When SbI (space group P63/mmc) is calculated with DFT-PBE, the density of states within about 0.2 eV of the Fermi level is 0.597 states/eV per atom.

When cubic rubidium selenide ((001) biaxial strain, ε = -1.2%) is calculated with DFT-PBEsol (remark: doubtful), the hole mass (harmonic mean over directions) is 2.247 m_e.

When YScIn2N4 (space group P4mm) is calculated with SCAN, the calculated band gap is 1.02 eV.

When zinc-blende BeSe (space group F-43m) is calculated with HSEsol, the calculated band gap is 3.37 eV. When it is measured, the band gap is 4.0 eV.